| Crystal | Case | Theory | Remark | Onset of the O K-edge absorption (where the cross-section reaches 0.25 Mb) [eV] | Centroid of the O K-edge absorption (over 528 to 548 eV) [eV] | Peak energy of the O K-edge absorption (1st of 4 peaks) [eV] | Peak energy of the O K-edge absorption (2nd of 4 peaks) [eV] | Peak energy of the O K-edge absorption (3rd of 4 peaks) [eV] | Peak energy of the O K-edge absorption (4th of 4 peaks) [eV] |
|---|---|---|---|---|---|---|---|---|---|
| amorphous InGaZnO4 (cooled at 3 K/ps) | O atom (of a hydroxyl; neighbours Ga at 2.03 Å (which has 5 O), In at 2.26 Å (6 O), Zn at 2.38 Å (5 O); H at 0.968 Å; 0.97 Å from the defect) at interstitial H (charge +1; as a hydroxyl; nearest metals Ga at 2.5 Å, Zn at 2.7 Å, Zn at 2.7 Å, In at 2.8 Å and Zn at 2.8 Å), 1 eV broadening, energy scale calibrated to ZnO's measured peak | r²SCAN with half a core hole | such values missed their lab check; a learned potential made the glass | 533.66 | 539.92 | 536.0 | 538.1 | 540.0 | 543.3 |